Computed values

DFT-PBEsol predicts that anatase TiO2 (space group I41/amd) has a harmonic average of the effective mass of holes over crystal directions of 1.403 mₑ. As measured, it has a hole mass of 0.8 m_e (anatase).
WC predicts that NaTlZn2F6 (space group Pmm2) (remark: doubtful) has a harmonic average of the effective mass of holes over crystal directions of 1.508 mₑ.
DFT-PBE predicts that La2ScAlO6 (space group P4/mmm) has a harmonic average of the effective mass of holes over crystal directions of 0.755 mₑ.
PBE+D3(BJ) gives Ga2SeS (space group R3m) (+2.25% shear strain between [1-100] and [0001]) a harmonic average of the effective mass of holes over crystal directions of 0.308 mₑ, a strain-induced change in total energy of 0.409 meV/atom and a stress in shear of 0.264 GPa.
DFT-PBEsol gives defect chalcopyrite CdIn₂Te₄ a harmonic average of the effective mass of holes over crystal directions of 0.169 mₑ.
DFT-PBE gives PbMgSSe (space group Pmm2) (remark: doubtful) a harmonic average of the effective mass of holes over crystal directions of 0.546 mₑ.
r2SCAN+D3(BJ) gives beta-MgCl2 (space group P-3m1) (+1% biaxial strain in the (0001) plane) a harmonic average of the effective mass of holes over crystal directions of 1.312 mₑ, a strain-induced change in total energy of 1.245 meV/atom and an average in-plane stress (tensile positive) of 0.891 GPa.
DFT (LDA) predicts that InGa₂N₃ (space group I4̄m2) (ε_[001] = -2%, uniaxial) has a harmonic average of the effective mass of holes over crystal directions of 0.236 mₑ.